First-principles data

1. intermetallic Sc$_{2}$RuIr (#225): TPSS N(E) within ~0.2 eV of E$_{F}$ 0.439 states/eV per atom, mean carrier speed at the Fermi energy 7.646 10⁵ m/s
2. intermetallic RuPt (#129): DFT-PBEsol N(E) within ~0.2 eV of E$_{F}$ 0.855 states/eV per atom, mean carrier speed at the Fermi energy 5.375 10⁵ m/s
3. intermetallic Fe$_{2}$Co$_{3}$Mn (#99): DFT-r2SCAN N(E) within ~0.2 eV of E$_{F}$ 0.639 states/eV per atom, near-E$_{F}$ spin polarization -54.87 %, maximum spin magnetic moment on a single atom 3.587 Bohr magnetons
4. intermetallic Rh$_{2}$PtAl (#123): DFT-r2SCAN N(E) within ~0.2 eV of E$_{F}$ 0.713 states/eV per atom, mean carrier speed at the Fermi energy 4.751 10⁵ m/s, directionally averaged bare plasma frequency 6.098 eV, ab-plane unscreened plasma frequency 5.951 eV, ω$_{p}$ ∥ c 6.381 eV, orientation-averaged ρλ product 7.656 10⁻¹⁶ Ω m²
5. HfTiSe2Te2 (Pm), on the lattice of HfZrSe2Te2: r2SCAN+D3(BJ) N(E) within ~0.2 eV of E$_{F}$ 0.254 states/eV per atom
6. intermetallic Ti$_{4}$NiPd (#123): DFT-HSE06 N(E) within ~0.2 eV of E$_{F}$ 0.514 states/eV per atom, G$_{VRH}$ 60.60 GPa, Young's modulus (Voigt–Reuss–Hill average) 160.9 GPa, second-order elastic constant C$_{11}$ 258.5 GPa, second-order elastic constant C$_{12}$ 85.44 GPa, second-order elastic constant C$_{13}$ 137.6 GPa
7. intermetallic CdAgBi (#186): LDA (VWN) N(E) within ~0.2 eV of E$_{F}$ 0.395 states/eV per atom
8. intermetallic In$_{3}$Bi$_{2}$ (#164): DFT-HSE06 N(E) within ~0.2 eV of E$_{F}$ 0.335 states/eV per atom
9. Sn$_{2}$Si$_{3}$ (tin silicide) (#160): AM05 N(E) within ~0.2 eV of E$_{F}$ 0.028 states/eV per atom
10. Cu$_{2}$SnGeP$_{4}$ (#82): DFT-r2SCAN N(E) within ~0.2 eV of E$_{F}$ 0.483 states/eV per atom
11. CuAl2-type Zr$_{2}$Ni: DFT-PBEsol N(E) within ~0.2 eV of E$_{F}$ 1.036 states/eV per atom
12. A15 V$_{3}$Sn, uniaxial [110] strain of -0.5%: DFT-r2SCAN N(E) within ~0.2 eV of E$_{F}$ 1.422 states/eV per atom, strain energy per atom 0.112 meV atom⁻¹, tension-positive uniaxial stress -0.280 GPa
13. Cr6AlGaN2 (Fm-3m): DFT-HSE06 N(E) within ~0.2 eV of E$_{F}$ 0.640 states/eV per atom
14. intermetallic Mo$_{4}$W$_{5}$ (#164), at the lattice parameters of Ta$_{4}$W$_{5}$: DFT-PBEsol N(E) within ~0.2 eV of E$_{F}$ 0.546 states/eV per atom
15. Co$_{3}$Al$_{2}$Ge$_{2}$ (cobalt aluminum germanide) (#71), at the lattice parameters of Co$_{3}$Ga$_{2}$Ge$_{2}$: HLE17 N(E) within ~0.2 eV of E$_{F}$ 0.529 states/eV per atom
16. In$_{2}$GaAsSb$_{2}$ (#8): SCAN N(E) within ~0.2 eV of E$_{F}$ 0.386 states/eV per atom
17. L10 AuCu (P4/mmm), -2.4% uniaxial strain along [001]: WC N(E) within ~0.2 eV of E$_{F}$ 0.306 states/eV per atom
18. intermetallic WMo$_{2}$ (#2): TM N(E) within ~0.2 eV of E$_{F}$ 0.549 states/eV per atom
19. intermetallic La$_{4}$Ag$_{3}$Zn (#123), under 8 GPa: rev-vdW-DF2 N(E) within ~0.2 eV of E$_{F}$ 0.996 states/eV per atom
20. intermetallic Ca$_{4}$Ni (#221): DFT (LDA) N(E) within ~0.2 eV of E$_{F}$ 0.683 states/eV per atom
21. intermetallic Ca$_{2}$Zn$_{3}$ (#71): BLYP N(E) within ~0.2 eV of E$_{F}$ 0.615 states/eV per atom
22. ScTe (scandium telluride) (#194), under 1.5 GPa: MS2 N(E) within ~0.2 eV of E$_{F}$ 0.517 states/eV per atom
23. Na2CrSnI6 (R3): DFT-PBEsol N(E) within ~0.2 eV of E$_{F}$ 0.348 states/eV per atom, near-E$_{F}$ spin polarization 100 %, maximum spin magnetic moment on a single atom 3.714 Bohr magnetons
24. PdNi2Al (P4/mmm), -1.5% uniaxial strain along [001]: DFT-PBEsol N(E) within ~0.2 eV of E$_{F}$ 0.886 states/eV per atom, mean carrier speed at the Fermi energy 2.633 10⁵ m/s, near-E$_{F}$ spin polarization -36.84 %, maximum spin magnetic moment on a single atom 0.297 Bohr magnetons, strain energy per atom 1.305 meV atom⁻¹, tension-positive uniaxial stress -2.097 GPa
25. intermetallic NiAuBi$_{2}$ (#164), at the lattice parameters of NiAuSn$_{2}$: DFT (LDA) N(E) within ~0.2 eV of E$_{F}$ 0.415 states/eV per atom
26. Ta2W2Mo (C2/m): HSE03+SOC N(E) within ~0.2 eV of E$_{F}$ 0.457 states/eV per atom
27. intermetallic W$_{2}$Al (#140), at the lattice parameters of Nb$_{2}$Al: DFT-PBEsol N(E) within ~0.2 eV of E$_{F}$ 0.687 states/eV per atom, directionally averaged bare plasma frequency 3.651 eV, ab-plane unscreened plasma frequency 3.138 eV, ω$_{p}$ ∥ c 4.506 eV, orientation-averaged ρλ product 14.65 10⁻¹⁶ Ω m², product of resistivity and electron mean free path in the ab plane 19.15 10⁻¹⁶ Ω m²
28. intermetallic Ta$_{2}$WRu$_{2}$ (#107): r2SCAN+SOC N(E) within ~0.2 eV of E$_{F}$ 1.219 states/eV per atom
29. intermetallic Nb$_{2}$Cu (#140): optB88-vdW N(E) within ~0.2 eV of E$_{F}$ 0.969 states/eV per atom
30. WZrSi$_{2}$ (tungsten zirconium silicide) (#11): DFT-PBEsol N(E) within ~0.2 eV of E$_{F}$ 0.414 states/eV per atom, G$_{VRH}$ 102.0 GPa, Young's modulus (Voigt–Reuss–Hill average) 258.9 GPa, ν$_{VRH}$ 0.270, speed of sound (longitudinal, polycrystalline) 6.053 km/s, transverse acoustic velocity v$_{T}$ in polycrystalline form 3.399 km/s
31. intermetallic LaPtZnAl$_{2}$ (#107): DFT-r2SCAN N(E) within ~0.2 eV of E$_{F}$ 0.521 states/eV per atom, directionally averaged bare plasma frequency 4.751 eV, ab-plane unscreened plasma frequency 5.125 eV, ω$_{p}$ ∥ c 3.898 eV, orientation-averaged ρλ product 13.71 10⁻¹⁶ Ω m², product of resistivity and electron mean free path in the ab plane 11.56 10⁻¹⁶ Ω m²
32. intermetallic PtZn$_{2}$ (#139): DFT-PBEsol N(E) within ~0.2 eV of E$_{F}$ 0.384 states/eV per atom, mean carrier speed at the Fermi energy 6.911 10⁵ m/s, directionally averaged bare plasma frequency 7.054 eV, ab-plane unscreened plasma frequency 6.186 eV, ω$_{p}$ ∥ c 8.528 eV, orientation-averaged ρλ product 9.186 10⁻¹⁶ Ω m²